Q: What does LAK on r2SCAN geometries give for a Zn atom (bonded to 5 O; to 3 O without the defect; 2.54 Å from the defect) at an O vacancy (charge +2; the missing O was bonded to 2 Ga and 1 Zn; nearest metals Ga at 1.9 Å, Ga at 2.2 Å, Zn at 2.5 Å, Ga at 3.4 Å and Ga at 3.5 Å) in gallium zinc oxide (amorphous, 2 Ga per 1 Zn) (remark: such values missed their lab check; a learned potential made the glass)?
A: The electric quadrupole interaction constant C_Q(⁶⁷Zn) is 19.7 MHz.

Task: estimate the HSE06 on r2SCAN geometries result for a Zn atom (bonded to 5 O; to 4 O without the defect; 2.51 Å from the defect) at interstitial H (charge -1; as a hydroxyl; nearest metals Zn at 2.5 Å, Zn at 2.5 Å, In at 2.6 Å, In at 2.9 Å and In at 3.1 Å) in amorphous In-Zn oxide (In:Zn = 1:1) (remark: such values missed their lab check; a learned potential made the glass; it may ionize in a larger cell; metals trap two of the electrons, and in HSE06 such forms are almost never as stable as charge +1; includes a lasting rearrangement of the glass).
Answer: electric quadrupole interaction constant C_Q(⁶⁷Zn) -19.6 MHz

Q: What does r²SCAN give for a Zn atom (bonded to 5 O; 2.32 Å from the defect) at interstitial H (charge +1; as a hydroxyl; nearest metals Zn at 2.3 Å, Zn at 2.4 Å, Ga at 2.4 Å, Ga at 2.5 Å and In at 3.0 Å) in amorphous indium gallium zinc oxide with an atomic ratio of In:Ga:Zn = 2:3:1 (remark: such values missed their lab check; a learned potential made the glass)?
A: The electric quadrupole interaction constant C_Q(⁶⁷Zn) is 16.0 MHz and the asymmetry parameter η of the electric field gradient tensor is 0.32.

Q: What does r²SCAN give for a Zn atom (bonded to 4 O; 3.35 Å from the defect) at interstitial H (charge -1; as H on metal; nearest metals Zn at 1.7 Å, Ga at 1.8 Å, Ga at 2.7 Å, Zn at 2.8 Å and Zn at 3.0 Å) in gallium zinc oxide (amorphous, 1 Ga per 2 Zn) (remark: such values missed their lab check; a learned potential made the glass; usually not the lowest form at this charge; includes a lasting rearrangement of the glass)?
A: The electric quadrupole interaction constant C_Q(⁶⁷Zn) is 17.2 MHz and the asymmetry parameter η of the electric field gradient tensor is 0.62.

Task: estimate the r²SCAN result for a Zn atom (bonded to 5 O; to 4 O without the defect; 2.34 Å from the defect) at interstitial H (charge -1; as a hydroxyl; nearest metals Zn at 2.3 Å, Zn at 2.4 Å, Ga at 2.6 Å, In at 2.6 Å and In at 3.0 Å) in amorphous In-Ga-Zn oxide (In:Ga:Zn = 1:3:2) (remark: such values missed their lab check; a learned potential made the glass; metals trap two of the electrons, and in HSE06 such forms are almost never as stable as charge +1).
Answer: electric quadrupole interaction constant C_Q(⁶⁷Zn) -16.3 MHz and asymmetry parameter η of the electric field gradient tensor 0.79

Q: What does r²SCAN give for a Zn atom (bonded to 4 O; 3.90 Å from the defect) at an O vacancy (charge 0; the missing O was bonded to 4 Zn; nearest metals Zn at 1.5 Å, Zn at 1.5 Å, Zn at 1.9 Å, Zn at 2.4 Å and Zn at 3.4 Å) in gallium zinc oxide (amorphous, 1 Ga per 5 Zn) (remark: such values missed their lab check; a learned potential made the glass)?
A: The electric quadrupole interaction constant C_Q(⁶⁷Zn) is -17.5 MHz and the asymmetry parameter η of the electric field gradient tensor is 0.63.

Q: What does HSE06 on r2SCAN geometries give for a Zn atom (bonded to 4 O; 2.67 Å from the defect) at an O vacancy holding two H (charge 0; as two H on metals; the missing O was bonded to 3 In and 1 Zn; nearest metals In at 2.0 Å, Zn at 2.3 Å, In at 2.5 Å, In at 2.5 Å and Zn at 2.6 Å) in amorphous indium gallium zinc oxide with an atomic ratio of In:Ga:Zn = 2:1:3 (remark: such values missed their lab check; a learned potential made the glass; the sign means little, as η is near 1)?
A: The electric quadrupole interaction constant C_Q(⁶⁷Zn) is 26.7 MHz.

Task: estimate the LAK on r2SCAN geometries result for a Zn atom (bonded to 4 O; 2.24 Å from the defect) at an O vacancy (charge +2; the missing O was bonded to 1 In and 3 Zn; nearest metals Zn at 1.6 Å, Zn at 2.2 Å, Zn at 2.2 Å, In at 3.2 Å and In at 3.3 Å) in indium zinc oxide (amorphous, 1 In per 2 Zn) (remark: such values missed their lab check; a learned potential made the glass; includes a lasting rearrangement of the glass).
Answer: electric quadrupole interaction constant C_Q(⁶⁷Zn) 27.6 MHz

Task: estimate the LAK on r2SCAN geometries result for a Zn atom (bonded to 4 O; 2.96 Å from the defect) at interstitial H (charge -1; as H on metal; nearest metals In at 1.8 Å, Ga at 2.4 Å, Ga at 2.9 Å, In at 2.9 Å and Zn at 3.0 Å) in amorphous indium gallium zinc oxide with an atomic ratio of In:Ga:Zn = 3:2:1 (remark: such values missed their lab check; a learned potential made the glass; usually not the lowest form at this charge).
Answer: electric quadrupole interaction constant C_Q(⁶⁷Zn) 23.3 MHz

Task: estimate the r²SCAN result for a Zn atom (bonded to 5 O; 3.71 Å from the defect) at an O vacancy with one H 3.2 Å away (charge -1; as H on metal; the missing O was bonded to 1 In, 1 Ga and 1 Zn; the metals nearest to the vacant site are In at 1.7 Å, In at 2.0 Å, In at 2.3 Å, Zn at 2.3 Å and Zn at 3.7 Å) in amorphous indium gallium zinc oxide with an atomic ratio of In:Ga:Zn = 5:1:6 (remark: such values missed their lab check; a learned potential made the glass; the structure isn't a minimum in HSE06; metals trap two of the electrons, and in HSE06 such forms are almost never as stable as charge +1).
Answer: electric quadrupole interaction constant C_Q(⁶⁷Zn) -13.2 MHz and asymmetry parameter η of the electric field gradient tensor 0.54

Task: estimate the HSE06 on r2SCAN geometries result for a Zn atom (bonded to 4 O; 2.56 Å from the defect) at an O vacancy with one H 2.2 Å away (charge -1; as H on metal; the missing O was bonded to 2 In and 1 Ga; the metals nearest to the vacant site are In at 1.4 Å, In at 1.9 Å, Ga at 2.9 Å, Zn at 3.0 Å and Ga at 3.1 Å) in amorphous InGaZnO4 of low density (5.53 g/cm³) (remark: such values missed their lab check; a learned potential made the glass; it may ionize in a larger cell; metals trap two of the electrons, and in HSE06 such forms are almost never as stable as charge +1).
Answer: electric quadrupole interaction constant C_Q(⁶⁷Zn) 26.7 MHz

Task: estimate the HSE06 on r2SCAN geometries result for a Zn atom (bonded to 5 O; to 4 O without the defect; 2.71 Å from the defect) at an O vacancy holding one H (charge -1; as H on metal; the missing O was bonded to 2 In and 2 Zn; nearest metals In at 2.0 Å, Zn at 2.0 Å, In at 2.1 Å, Zn at 2.3 Å and Ga at 3.4 Å) in amorphous indium gallium zinc oxide with an atomic ratio of In:Ga:Zn = 2:1:2 (remark: such values missed their lab check; a learned potential made the glass; it may ionize in a larger cell; metals trap two of the electrons, and in HSE06 such forms are almost never as stable as charge +1).
Answer: electric quadrupole interaction constant C_Q(⁶⁷Zn) 11.5 MHz

Task: estimate the r²SCAN result for a Zn atom (bonded to 4 O; 3.06 Å from the defect) at an O vacancy (charge +2; the missing O was bonded to 2 In and 2 Zn; nearest metals Zn at 2.1 Å, In at 2.2 Å, In at 2.4 Å, Zn at 3.1 Å and In at 3.8 Å) in amorphous In-Ga-Zn oxide (In:Ga:Zn = 3:1:1) (remark: such values missed their lab check; a learned potential made the glass).
Answer: electric quadrupole interaction constant C_Q(⁶⁷Zn) -18.7 MHz and asymmetry parameter η of the electric field gradient tensor 0.40

Q: What does HSE06 on r2SCAN geometries give for a Zn atom (bonded to 4 O; 3.53 Å from the defect) at interstitial H (charge -1; as a hydroxyl; nearest metals Zn at 2.3 Å, Zn at 2.3 Å, Zn at 2.5 Å, Zn at 2.5 Å and In at 2.6 Å) in indium zinc oxide (amorphous, 1 In per 5 Zn) (remark: such values missed their lab check; a learned potential made the glass; it may ionize in a larger cell; metals trap two of the electrons, and in HSE06 such forms are almost never as stable as charge +1)?
A: The electric quadrupole interaction constant C_Q(⁶⁷Zn) is 33.4 MHz.

Task: estimate the LAK on r2SCAN geometries result for a Zn atom (bonded to 4 O; 2.84 Å from the defect) at an O vacancy (charge +2; the missing O was bonded to 2 In and 2 Zn; nearest metals In at 2.3 Å, In at 2.5 Å, Zn at 2.5 Å, Zn at 2.7 Å and Zn at 2.8 Å) in amorphous indium gallium zinc oxide with an atomic ratio of In:Ga:Zn = 5:1:3 (remark: such values missed their lab check; a learned potential made the glass; includes a lasting rearrangement of the glass).
Answer: electric quadrupole interaction constant C_Q(⁶⁷Zn) 18.3 MHz

Task: estimate the r²SCAN result for a Zn atom (bonded to 4 O; 3.33 Å from the defect) at an O vacancy holding one H (charge -1; as H on metal; the missing O was bonded to 1 Ga and 3 Zn; nearest metals Zn at 1.7 Å, Ga at 1.7 Å, Zn at 1.8 Å, Zn at 2.1 Å and Zn at 3.7 Å) in gallium zinc oxide (amorphous, 1 Ga per 1 Zn) (remark: such values missed their lab check; a learned potential made the glass; it may ionize in a larger cell; metals trap two of the electrons).
Answer: electric quadrupole interaction constant C_Q(⁶⁷Zn) -21.0 MHz and asymmetry parameter η of the electric field gradient tensor 0.86

Task: estimate the HSE06 on r2SCAN geometries result for a Zn atom (bonded to 4 O; 3.46 Å from the defect) at an O vacancy holding one H (charge +1; as H on metal; the missing O was bonded to 2 Ga and 2 Zn; nearest metals Zn at 1.8 Å, Ga at 1.9 Å, Ga at 2.4 Å, Zn at 2.4 Å and Ga at 3.5 Å) in amorphous In-Ga-Zn oxide (In:Ga:Zn = 1:3:6) (remark: such values missed their lab check; a learned potential made the glass).
Answer: electric quadrupole interaction constant C_Q(⁶⁷Zn) -15.3 MHz

Task: estimate the r2SCAN with semicore states result for a Zn atom (bonded to 5 O at 1.97 to 2.24 Å) in indium zinc oxide (amorphous, 2 In per 1 Zn) (undefected host, quenched structure no. 7) (remark: such values missed their lab check; a learned potential made the glass).
Answer: electric quadrupole interaction constant C_Q(⁶⁷Zn) -9.0 MHz

Task: estimate the r²SCAN result for a Zn atom (bonded to 4 O; 3.72 Å from the defect) at interstitial H (charge -1; as a hydroxyl; nearest metals Ga at 2.4 Å, Ga at 2.5 Å, Ga at 2.6 Å, Ga at 3.0 Å and In at 3.1 Å) in amorphous indium gallium zinc oxide with an atomic ratio of In:Ga:Zn = 1:4:1 (remark: such values missed their lab check; a learned potential made the glass; metals trap two of the electrons, and in HSE06 such forms are almost never as stable as charge +1).
Answer: electric quadrupole interaction constant C_Q(⁶⁷Zn) 25.9 MHz and asymmetry parameter η of the electric field gradient tensor 0.78

Task: estimate the HSE06 on r2SCAN geometries result for a Zn atom (bonded to 4 O; 2.54 Å from the defect) at interstitial H (charge -1; as a hydroxyl; nearest metals In at 2.5 Å, In at 2.5 Å, Zn at 2.5 Å, In at 2.8 Å and In at 3.0 Å) in amorphous indium gallium zinc oxide with an atomic ratio of In:Ga:Zn = 4:1:1 (remark: such values missed their lab check; a learned potential made the glass; metals trap two of the electrons, and in HSE06 such forms are almost never as stable as charge +1; includes a lasting rearrangement of the glass).
Answer: electric quadrupole interaction constant C_Q(⁶⁷Zn) -22.8 MHz

Q: What does r²SCAN give for a Zn atom (bonded to 5 O; 3.06 Å from the defect) at an O vacancy holding two H (charge 0; as two H on metals; the missing O was bonded to 2 In, 1 Ga and 1 Zn; nearest metals In at 2.0 Å, In at 2.2 Å, Ga at 2.3 Å, Zn at 2.8 Å and Ga at 3.3 Å) in amorphous indium gallium zinc oxide with an atomic ratio of In:Ga:Zn = 3:1:2 (remark: such values missed their lab check; a learned potential made the glass; includes a lasting rearrangement of the glass)?
A: The electric quadrupole interaction constant C_Q(⁶⁷Zn) is 12.6 MHz and the asymmetry parameter η of the electric field gradient tensor is 0.57.

Task: estimate the r²SCAN result for a Zn atom (bonded to 4 O and 1 H; to 5 O without the defect; 2.20 Å from the defect) at an O vacancy with one H 2.9 Å away (charge -1; as H on metal; the missing O was bonded to 3 Ga; the metals nearest to the vacant site are Ga at 1.5 Å, Ga at 1.6 Å, Ga at 2.1 Å, Ga at 3.1 Å and Ga at 3.5 Å) in gallium zinc oxide (amorphous, 5 Ga per 1 Zn) (remark: such values missed their lab check; a learned potential made the glass; metals trap two of the electrons).
Answer: electric quadrupole interaction constant C_Q(⁶⁷Zn) -27.3 MHz and asymmetry parameter η of the electric field gradient tensor 0.27

Task: estimate the LAK on r2SCAN geometries result for a Zn atom (bonded to 4 O; 3.96 Å from the defect) at an O vacancy with one H 3.4 Å away (charge -1; as H on metal; the missing O was bonded to 4 Zn; the metals nearest to the vacant site are In at 1.8 Å, Zn at 1.9 Å, Zn at 1.9 Å, Zn at 2.7 Å and Zn at 3.1 Å) in indium zinc oxide (amorphous, 1 In per 3 Zn) (remark: such values missed their lab check; a learned potential made the glass; it may ionize in a larger cell; metals trap two of the electrons, and in HSE06 such forms are almost never as stable as charge +1).
Answer: electric quadrupole interaction constant C_Q(⁶⁷Zn) 23.8 MHz

Task: estimate the LAK on r2SCAN geometries result for a Zn atom (bonded to 4 O at 1.91 to 2.27 Å) in amorphous In-Ga-Zn oxide (In:Ga:Zn = 1:1:2) (defect-free, quenched sample 7) (remark: such values missed their lab check; a learned potential made the glass).
Answer: electric quadrupole interaction constant C_Q(⁶⁷Zn) -28.3 MHz